{"formula": "clean InN(11-20)", "case": "reaction Al(CH3)3(g) → Al(CH3)2* + CH3* (dissociative adsorption; Al(CH3)2 goes to the N atom and CH3 to the In atom) at two bonded surface atoms (bare In and bare N), 1.40 nm² cell", "xc": "r²SCAN+rVV10", "remark": "the saddle covers only part of the step; the saddle may be that of another motion", "Bader net atomic charge on the reacting N atom, transition state [e]": -1.75, "Bader net atomic charge on the reacting In atom, transition state [e]": 1.51, "Bader net atomic charge on the reacting Al atom, transition state [e]": 2.42, "Bader net atomic charge on the reacting C atom, transition state [e]": -0.73}